Calculated properties

| crystal | case | functional | remark | overall reaction energy, normalized per atom removed [eV] |
|---|---|---|---|---|
| F-terminated m-ZrO2(-111) (18.0 F nm⁻²) | reaction Zr* + 4 F* + 2 pyridine(g) → Zr vacancy + ZrF4(py)2(g) (py = pyridine) at a top Zr atom (originally bonded to 6 F; already out on the surface, 6.4 Å from its lattice site), on a reconstructed surface, cell area 1.33 nm² | r²SCAN+rVV10 | not checked against measurements; the surface has many rebuilt forms, and lower ones may exist; the surface is metastable, as it has a lower form | 0.38 |
| HfF4(-111) | reaction Hf* + 4 F* + 3 H2(g) → Hf vacancy + HfH3F(g) + 3 HF(g) at a top Hf atom (originally bonded to 6 F), 1.78 nm² cell | r²SCAN+rVV10 | this method missed its lab check on which materials etch | 9.95 |